{"compound": "tetragonal MgCd2ZnS4", "space_group": "P-42m", "method": "DFT (r2SCAN)", "mass density [g cm⁻³]": 3.972, "mean nearest-neighbour distance [Å]": 2.414, "lattice parameter a [Å]": 5.694, "lattice parameter c [Å]": 5.710, "mean distance d_avg of the 4 nearest atoms from the S site [Å]": 2.470}
{"compound": "monoclinic Cd4MgZnSe5Te", "space_group": "Cm", "system": "-2% biaxial strain in the (001) plane", "method": "r2SCAN0+SOC", "theoretical VBM–CBM gap [eV]": 2.4}
{"compound": "tetragonal Cs2Na2Mg4SbAs3", "space_group": "I4mm", "method": "hybrid DFT (HSE06)", "remark": "doubtful: it includes the strain energy of another functional's geometry", "energy relative to the composition-weighted average of CsNaMg2Sb2 and CsNaMg2As2 in their P4mm forms [meV atom⁻¹]": -6.273}
{"compound": "orthorhombic KLi2F3", "space_group": "Immm", "method": "hybrid DFT (HSE06)", "remark": "without LO-TO splitting", "maximum zone-center phonon frequency (no LO-TO splitting) [1/cm]": 472}